Crystal & Case & Theory & Remark & Isotropic component of the aluminum-27 hyperfine interaction [MHz] & ²⁷Al anisotropic hyperfine constant b (A∥ = a + 2b) [MHz] \\
\hline
aluminium nitride & titanium substituting for aluminum complexed with oxygen substituting for nitrogen, charge -1, spin 3/2, about C1 symmetry, nucleus: Al with 3 N at 1.90 to 1.95 Å and 1 O at 1.91 Å, 2.85 Å from the atom with the most spin & DD-PBE0 on HSE06 geometries & the isotropic part lacks core polarization & 42.8 & 5.66 \\